{"compound": "bare β-Si3N4(0001)", "system": "surface N atom (bonded to 2 Si, and to Hf of the adsorbate; 0.3 Å below the adsorbate-free surface's top heavy atom) beside the adsorbed product of the step Hf(NEtMe)4 → Hf(NEtMe)3* + NEtMe*, coverage 0.67 per nm²", "method": "r2SCAN on r2SCAN+rVV10 geometries", "remark": "the surface is metastable, as it has a lower form; the product may have lower forms", "Bader charge on N in the ground state [e]": -2.03, "atoms-in-molecules (AIM) charge on N with the core vacancy present and its charge counted [e]": -1.58}
{"compound": "low-cristobalite SiO2 (101) facet terminated by single silanols at 4.9/nm²", "system": "N atom (in C4H12NO3Si; bonded to 2 C and Si; accepting an H bond from O) of the adsorbed product of the step O-SiMe2(NMe2)* + O3 → O-SiMe2(NMeCH2-OOOH)* (earlier: SiMe2(NMe2)2 binds at O-H and loses NMe2 as HNMe2), 0.61 nm⁻² coverage", "method": "r2SCAN on r2SCAN+rVV10 geometries", "remark": "the product may have lower forms", "Bader charge on N in the ground state [e]": -1.47, "atoms-in-molecules (AIM) charge on N with the core vacancy present and its charge counted [e]": -1.30, "extra electrons in the adsorbate's Bader volumes with the core hole relative to the ground state (overestimate of charge transfer)": 0.13}